Calculated properties

Formula	Symmetry	System	Functional	Remark	Result	experiment
CaSe2	C2/c, No. 15	-	PET-OMAD-S (machine-learned potential)	-	B0 45 GPa	-
Pt2Pd3Si4	P3m1	at 10 GPa	PBEsol+SOC	-	electronic density of states near the Fermi level (within about 0.2 eV) 0.357 states/eV per atom	-
Heusler MnCo2Si	Fm-3m	+2.4% biaxial strain in the (001) plane, other dimensions held	hybrid DFT (HSE06)	-	calculated band gap 0.00 eV	unstrained MnCo2Si (full-Heusler, Fm-3m): band gap 0 eV (metallic, no gap)
ordered Cd0.4Hg0.6S0.6Se0.4	R-3m, No. 166	-	MS2	-	electronic density of states near the Fermi level (within about 0.2 eV) 0.350 states/eV per atom	-
Cs2PdH6	Fm-3m, No. 225	-	SOGGA	-	hole effective mass mh* harmonically averaged over directions 1.707 m_e; Hill shear modulus 5.56 GPa; E_VRH 14.68 GPa; single-crystal elastic constant C11 20.83 GPa; single-crystal elastic constant C12 9.91 GPa	-
Pb2Si5C5Sn2	R3m, No. 160	-	MACE-MPA-0 (machine-learned potential)	without LO-TO splitting	highest optical phonon frequency at Γ 708 cm-1	-
NiGe (nickel germanide)	P6_3/mmc, No. 194	-	RPA@r2SCAN	-	ΔE relative to P213 -121.0 meV per atom	-
CuCd2GaS4	Pmn2_1, No. 31	-	DFT (PBEsol)	doubtful	Im(ñ) at 589 nm 0.293	-
In3N2As	I-4m2, No. 119	-	DFT (PBEsol)	-	Debye temperature (elastic) 256.2 K	-
C2H8BrN	C2/m, No. 12	in the C2H8IN lattice	r2SCAN+D3(BJ)	-	effective mass of electrons 0.89 m_e	-
ordered Cd0.75Zn0.25O	Cmmm, No. 65	-	DFT (r2SCAN)	-	average volume per atom 12.4 A^3/atom	-
Pb4ZnS5	I4, No. 79	-	hybrid DFT (HSE06)	-	calculated smallest valence-to-conduction band gap at the same k-point 1.821 eV	-